compound	symmetry	case	method	remark	Cu diffusion activation energy E<sub>a</sub> (4% of Cu sites vacant, MD with a DFT-corrected MLIP) [eV]
Cu<sub>3</sub>KTe<sub>2</sub>	C2/m	element: Cu, temperature: 600, vacancies: 4	PET-MAD corrected by r2SCAN+rVV10, by classical dynamics	the mean slope of a curved Arrhenius plot	0.37